Simulation summary

DFT (PBEsol) predicts that tetragonal ZnNiIrTa (I$\bar{4}$m2) has a cell volume per atom of 14 Å3/atom.

r2SCAN meta-GGA predicts that orthorhombic GeSiO$_{4}$ (Cmmm) (-2% biaxial strain in the (001) plane) has a cell volume per atom of 8 Å3/atom.

optB88-vdW gives ZrMoCo4 (F-43m) a cell volume per atom of 13 Å3/atom.

rev-vdW-DF2 predicts that tetragonal PbLi$_{2}$GeSe$_{4}$ (I$\bar{4}$2m) has a cell volume per atom of 25 Å3/atom.

rVV10 predicts that TaPdZn2 (P4/mmm) has a cell volume per atom of 16 Å3/atom.

HSE06 hybrid DFT predicts that Hf6Se5S (P-62m) has a cell volume per atom of 19 Å3/atom.

DFT (PBEsol) gives tetragonal BiY$_{2}$O$_{2}$ (I4/mmm) (+1.5% uniaxial strain along [100]) a cell volume per atom of 20 Å3/atom.

PET-OMat-S (machine-learned potential) predicts that tetragonal Zn$_{2}$AuBaSi (I4mm) has a cell volume per atom of 22 Å3/atom.